| Compound | Space group | Case | Method | Remark | Result | observed |
|---|---|---|---|---|---|---|
| Re (rhenium) | P6₃/mmc | uniaxial strain ε = +2% along [0001] | PET-MAD-S 1.6 (machine-learned potential) | without LO-TO splitting | top optical phonon 149 cm⁻¹ | - |
| HfNb3O8 | Cmmm | - | MACE-MPA-0 (machine-learned potential) | - | volume 12.4 Å³ per atom | - |
| PbSnO₃ (lead metastannate) | I4/m | - | PBEsol | - | lattice constant a 13.20 Å; lattice constant c 3.909 Å; density 7.298 g/cm³; mean distance to the nearest neighbour 2.041 Å; shortest distance from Sn to its first shell of neighbours 1.962 Å; longest distance from Sn to its first shell of neighbours 2.181 Å | PbSnO3 (phase not stated): density = 8.1 g/cm³ |
| ordered Ga₀.₇₅Al₀.₂₅N | P3m1 | under an applied pressure of 20 GPa | PBEsol | - | volume 10.2 Å³ per atom | - |